DFT results

AlMe2(OiPr) adsorbed on fluorinated rutile SnO2(110), with 4.7 terminal F and 4.7 bridging F per nm², undissociated, 0.78 molecules/nm²
functional: rev-vdW-DF2//r2SCAN+rVV10
remark: not checked against measurements; the gap nearly closes, so it's sensitive to the cell and method; depends on the slab's thickness; counts from the monomer, though the vapour can be largely dimers; at best metastable, as a reacted form is lower in r2SCAN+rVV10
E_ads (negative for stable adsorption): -1.65 eV

H2O2 + bare wurtzite ZnO(10-10) system, undissociated, 0.75 molecules/nm²
functional: r2SCAN+rVV10
E_ads (negative for stable adsorption): -1.59 eV

aniline adsorbed on fluorinated hexagonal La2O3(0001), with 15.0 F per nm², undissociated, 0.83 molecules/nm²
functional: rev-vdW-DF2//r2SCAN+rVV10
remark: not checked against measurements; one of several forms of this termination; the surface is metastable, as it has a lower form
E_ads (negative for stable adsorption): -1.03 eV

Al(CH3CH(CH2)CH3)2(CH3O) adsorbed on Al-terminated D023-ZrAl3(110)
functional: r2SCAN+rVV10//rev-vdW-DF2
remark: the same calculation in rev-vdW-DF2 missed its lab check; some starts fell apart, so it may be short-lived
adsorption energy (negative values indicate binding): -2.41 eV
ΔE_form (ref. Al(s), CH4(g), H2O(g), H2(g)): 3.88 eV

adsorbed Si2H6 on Si(111):Cl with every surface Si site bearing one Cl, undissociated, 0.87 molecules/nm²
functional: r2SCAN+rVV10
remark: not checked against measurements; at best metastable, as a reacted form is lower in r2SCAN+rVV10
E_ads (negative for stable adsorption): -0.20 eV

HBr adsorbed on bare Re(0001), coverage 0.95 per nm², intact
functional: RPBE
remark: the same calculation in r2SCAN+rVV10 missed its lab check; at best metastable, as a reacted form is lower in r2SCAN+rVV10
E_ads (negative for stable adsorption): 0.01 eV

O2 adsorbed on bare amorphous Al2O3, coverage 0.90 per nm², intact
functional: r2SCAN+rVV10
remark: not checked against measurements; one small patch, and a learned potential made the glass
E_ads (negative for stable adsorption): -0.26 eV

CH4 on a GaAs(110) slab terminated by one OH per top Ga atom and one H per top As atom, undissociated, 0.74 molecules/nm²
functional: RPBE-D3//r2SCAN+rVV10
remark: not checked against measurements; the surface is metastable, as it has a lower form
E_ads (negative for stable adsorption): -0.16 eV